Simulation summary

DFT-PBEsol predicts that Rb2TeS2 [Cmc21, No. 36] has an isotropic aggregate VS of 1.716 km s⁻¹ and a Debye temperature from elastic wave velocities of 181.0 K.
DFT-HSE06 gives EuCa3Zn2 [P4mm] an isotropic aggregate VS of 2.104 km s⁻¹ and a Debye temperature from elastic wave velocities of 218.0 K.
DFT-PBEsol gives indium gallium phosphide (In2Ga5P7) [R3m, No. 160] an isotropic aggregate VS of 3.187 km s⁻¹ and a Debye temperature from elastic wave velocities of 378.9 K.
DFT-r2SCAN predicts that HfSn2GeO8 [C2/m] has an isotropic aggregate VS of 3.831 km s⁻¹ and a Debye temperature from elastic wave velocities of 563.9 K.
SG4 predicts that Al2InP2As [I-4m2, No. 119] has an isotropic aggregate VS of 3.167 km s⁻¹ and a Debye temperature from elastic wave velocities of 371.9 K.
DFT-PBEsol predicts that Hf2SiGe3N8 [C2/m, No. 12] has an isotropic aggregate VS of 4.048 km s⁻¹ and a Debye temperature from elastic wave velocities of 604.6 K.
HSE06+D3(BJ) gives Sr4Te2BrCl3 [Cm, No. 8] an isotropic aggregate VS of 2.015 km s⁻¹ and a Debye temperature from elastic wave velocities of 212.6 K.
DFT-PBEsol predicts that lead tantalum oxide (PbTa2O6) [C2/m, No. 12] has an isotropic aggregate VS of 2.389 km s⁻¹ and a Debye temperature from elastic wave velocities of 323.7 K.
DFT-r2SCAN predicts that gallium aluminum arsenide (GaAl3As4) [Cm, No. 8] has an isotropic aggregate VS of 3.292 km s⁻¹ and a Debye temperature from elastic wave velocities of 383.6 K.
PBE0 gives Zn2HgCdTe3Se [Cm, No. 8] an isotropic aggregate VS of 1.780 km s⁻¹ and a Debye temperature from elastic wave velocities of 190.0 K.
MACE-MPA-0+D3(BJ) (machine-learned potential) gives Ag2InGaGeO6 [C2] an isotropic aggregate VS of 2.316 km s⁻¹ and a Debye temperature from elastic wave velocities of 321.6 K.
DFT-PBEsol predicts that barium magnesium zinc selenide (BaMgZnSe3) [Cmcm, No. 63] has an isotropic aggregate VS of 2.025 km s⁻¹ and a Debye temperature from elastic wave velocities of 232.0 K.